Ca4Ni4Al in C2/m, -0.75% biaxial strain in the (010) plane by SevenNet-0 (machine-learned potential) => mean atomic volume 20.5 Å³ per atom